DFT results

crystal & space group & system & theory & remark & work function φ [eV] \\
\hline
KAg2 & P63/mmc & (10-10) surface, 14.9 Å film & DFT (PBEsol) & - & 2.4 \\
MnFe3CoNi & P4mm & (110) surface, 6.9 Å film & DFT (r2SCAN) & doubtful & 4.6 \\